DFT results

orthorhombic NaBiHf2O6 (sodium bismuth hafnium oxide) [Imm2], under uniaxial strain of -2% in the [001] direction by hybrid DFT (HSE06) -> calculated direct band gap 4.430 eV, E(ε) − E(0) 2.933 meV/atom, σ (uniaxial, tension positive) -3.504 GPa